Calculated properties

Task: estimate the HSE06 result for ScTaN$_2$O [Pmc2$_1$].
Answer: electron band mass 0.70 m₀